First-principles data

* Zr2In [C2/m]: r2SCAN+rVV10 near-Fermi-level density of states (DOS, window half-width ≈ 0.2 eV) 0.574 states/eV per atom